Simulation summary

[ωB97X-D3(BJ)] transition state of the gas-phase ligand metathesis of RuH(O)F3 with BH3 yielding RuH2(O)F2 and BH2F, singlet pathway: breaking ruthenium–fluorine bond distance = 1.86 Å, Ru–F Mayer BO (bond being broken) = 0.67, breaking boron–hydrogen bond distance = 1.20 Å, B–H Mayer BO (bond being broken) = 0.97, distance between the Ru and H atoms of the bond being made = 3.68 Å, Mayer bond order of the developing ruthenium–hydrogen bond = 0.00
[ωB97X-D3(BJ)] the product complex of the gas-phase protolysis RuF5 + HI → RuF4I + HF, quartet: r(Ru–F) of the scissile bond = 3.95 Å, Mayer bond order for the ruthenium–fluorine bond that undergoes cleavage in the reaction = 0.00, r(H–I) of the scissile bond = 3.37 Å, Mayer bond order for the hydrogen–iodine bond that undergoes cleavage in the reaction = 0.00, distance between the Ru and I atoms that become bonded in the reaction = 2.47 Å, Ru-I Mayer bond order (bond formed by the reaction) = 1.38